Calculated properties

Calculations on MnGaB (Cmmm) with optB88-vdW (remark: doubtful: it includes the strain energy of another functional's geometry) yield an energy of formation of -0.26 eV/atom.